DFT results

1. Sr4Bi3I (Im-3m): r2SCAN+rVV10 net magnetic moment 0.00 μB/atom
2. LuSc3Se4 (Pm-3m): r2SCANh net magnetic moment 0.00 μB/atom
3. Sr2LaCu3O7 (Pmmm): r2SCAN net magnetic moment 0.00 μB/atom
4. iridium telluride (IrTe3) (P2_1/c, No. 14): r2SCAN+rVV10 net magnetic moment 0.00 μB/atom
5. rhodium iridium antimonide (RhIrSb6) (C2/m, No. 12): r2SCAN net magnetic moment 0.00 μB/atom
6. ThS2 (P63/mmc): r2SCAN+D4 net magnetic moment 0.00 μB/atom
7. cobalt tantalum oxide (CoTaO4) (P-42_1m, No. 113): r2SCAN net magnetic moment 0.00 μB/atom
8. GeSi2N2 (Cmc2_1, No. 36): r2SCAN net magnetic moment 0.00 μB/atom
9. cobalt rhodium sulfide (Co2RhS4) (Imma, No. 74): r2SCAN net magnetic moment 0.00 μB/atom
10. SrZnOTe (R3m): r2SCAN net magnetic moment 0.00 μB/atom
11. CuCd2GaSe4 (I-42m): r2SCAN net magnetic moment 0.00 μB/atom
12. U4WMo (P6/mmm): LDA net magnetic moment 0.00 μB/atom